Pt3AuAs8 [R-3], neutral As vacancy (next to 1 As and 3 Pt), 24-atom cell
functional: LDA
density of states within about 0.4 eV of the Fermi energy: 0.313 states/eV per atom

rhombohedral TiIr3O8 [R-3, no. 148]
functional: r²SCAN
density of states within about 0.4 eV of the Fermi energy: 0.451 states/eV per atom

monoclinic CaY3Ni8 [Cm, no. 8], Zn substitutional on Ni (Zn_{Ni}) (site 3 of 4), 1 in 24
functional: r²SCAN
density of states within about 0.4 eV of the Fermi energy: 0.693 states/eV per atom

hexagonal HfCuSn [P63mc, no. 186], Ti substitutional on Hf (Ti_{Hf}), 1 in 12
functional: HSE
density of states within about 0.4 eV of the Fermi energy: 0.286 states/eV per atom

Y5SnS4 [I4/m], Br substituting for S, 1 in 12
functional: mBEEF
density of states within about 0.4 eV of the Fermi energy: 0.392 states/eV per atom

auricupride (AuCu3), In substitutional on Cu (In_{Cu}), 1 in 24
functional: r²SCAN
density of states within about 0.4 eV of the Fermi energy: 0.294 states/eV per atom

tetragonal MgTi2Rh3 [P4/mmm, no. 123], Pd substitutional on Rh (Pd_{Rh}) (next to 4 Mg, 6 Rh and 4 Ti), 1 in 12
functional: r²SCAN
density of states within about 0.4 eV of the Fermi energy: 0.797 states/eV per atom

ZrCu2Ga [P63/mmc], Hf substituting for Zr, 1 in 8
functional: GGA-PBEsol
density of states within about 0.4 eV of the Fermi energy: 0.420 states/eV per atom

monoclinic Sr6ZnIn [C2/m, no. 12], neutral Sr-on-In antisite defect (Sr_{In}), 32-atom cell
functional: r²SCAN
remark: doubtful: the average over energy may be far from the value at the Fermi level itself, and can even change the other way
density of states within about 0.4 eV of the Fermi energy: 0.960 states/eV per atom

cubic Be3CuS4 [P-43m, no. 215]
functional: HSE
density of states within about 0.4 eV of the Fermi energy: 0.469 states/eV per atom

trigonal Pt3NiAl5 [P3m1, no. 156], Fe substitutional on Al (Fe_{Al}) (site 4 of 5), 1 in 20
functional: GGA-PBEsol
density of states within about 0.4 eV of the Fermi energy: 0.566 states/eV per atom
near-EF spin polarization: -3.87 %
net magnetic moment of the simulation cell (spin only): 2.993 μB
largest atomic spin magnetic moment: 2.954 μB

rhombohedral Sr2Mo12PS15 [R3, no. 146]
functional: TM
density of states within about 0.4 eV of the Fermi energy: 0.504 states/eV per atom